Computed values

1. interstitial O near the interface of amorphous ZrO2 on amorphous Al2O3, 1.2 Å into the amorphous Al2O3 from interface 2, bonded to 1 Al + 1 O + 1 Zr at charge 0, bonded to 2 Al + 1 Zr at charge -2: r2SCAN meta-GGA (remark: one site in one model; a metastable level in HSE06; the same calculation in HSE06 missed its lab check) thermodynamic transition level ε(0/-1) relative to the valence band maximum of amorphous ZrO2 1.66 eV
2. V_O + H near the interface of a-ZrO2 on a-SiO2, 0.3 Å into the amorphous ZrO2 from interface 1: HSE06 hybrid DFT (remark: one site in one model; a metastable level; the glass itself may hold the carrier; this method missed its lab check) thermodynamic transition level ε(+1/0) relative to the valence band maximum of amorphous ZrO2 4.57 eV